Simulation summary

orthorhombic SnBa2Se3F2 in Pnma, orthorhombic was studied in HSE06, where its calculated energy gap equals 2.78 eV. As measured, SnBa2Se3F2 (orthorhombic) has a band gap of 2.49 eV.